Simulation summary

* zinc blende InAs (F4̄3m, cubic), Pd_In center: HSE06 hybrid DFT (remark: this charge state isn't settled) Pd–As nearest-neighbour bond length for charge +1 2.43 Å, distance of the Pd atom from the lattice site, charge +1 0.16 Å
* zinc-blende AlAs (F-43m), Pd on Al's site: DD-RSH-CAM Pd–As nearest-neighbour bond length for charge -2 2.44 Å, distance of the Pd atom from the lattice site, charge -2 0.05 Å